- KGaGeSeS3 (space group P1): HSEsol atomic volume 27.0 Å³ per atom
- TiVMo2O6 (space group R3), +2.4% biaxial strain in the (0001) plane: DFT-PBEsol (remark: doubtful: it relaxed to a cell whose proportions differ from the given one's by over 8%; without LO-TO splitting) highest Γ-point phonon frequency 600 cm⁻¹
- MnRu2Ga (space group R-3m): DFT-r2SCAN N(E) within ~0.4 eV of E_F 0.529 states/eV per atom, maximum site-projected spin moment 3.080 Bohr magnetons
- Y2In2Se5S (space group Cm): DD-RSH-CAM computed E_g 1.51 eV